DFT results

We ran DFT-HSE06 on the (010) surface of Co6Ga5Al in Cmmm (6.0 Å film) and found that its calculated band gap is 0.0 eV. When the Ba2AuCu(11-20) surface in R3m (6.8 Å film) is calculated with DFT-HSE06, the calculated band gap is 0.0 eV. We ran optPBE-vdW on the Ca2Mg6Y(11-20) surface in P6/mmm (13.6 Å film) and found that its calculated band gap is 0.0 eV. When Ti2Rh2AsP in P-4m2 is calculated with DFT-HSE06, the calculated band gap is 1.7 eV. When LiSbO2 in P4/nmm is calculated with DFT-HSE06, the calculated band gap is 1.7 eV. We ran vdW-DF-cx on the Hf2RuAl3(10-10) surface in P6_3/mmc (9.0 Å film) and found that its calculated band gap is 0.0 eV. When the Nb4GeC2Sb(11-20) surface in P-6m2 (8.2 Å film) is calculated with DFT-r2SCAN, the calculated band gap is 0.0 eV. We ran DFT-r2SCAN on Mg4Hf3ZrRh4Ga4 in P-43m and found that its calculated band gap is 0.0 eV. We ran DFT-PBEsol on a film with its surfaces parallel to the (110) planes of AuAg4 (about 9 Å thick ({210} on the underlying cubic axes), with Cu for the outermost Ag) and found that its calculated band gap is 0.0 eV. When the Ti2NiAl(100) surface in I4/mmm (6.2 Å film) is calculated with DFT (LDA), the calculated band gap is 0.0 eV. When the Sc4GaC2Sb(11-20) surface in P-6m2 (8.3 Å film) is calculated with DFT-HSE06, the calculated band gap is 0.0 eV. We ran DFT-r2SCAN on SnC4Si7 in Cm and found that its calculated band gap is 0.0 eV. We ran DFT-HSE06 on PtAuB2 in F222 and found that its calculated band gap is 0.0 eV. When the ScGeTaO6(100) surface in P4_2nm (9.3 Å film) is calculated with rVV10, the calculated band gap is 2.6 eV. When EuPtGe3 in I4mm is calculated with optPBE-vdW, the calculated band gap is 0.0 eV. We ran HSE12+SOC on a film with its surfaces parallel to the (110) planes of HfTiNbSn (about 12 Å thick) and found that its calculated band gap is 0.0 eV.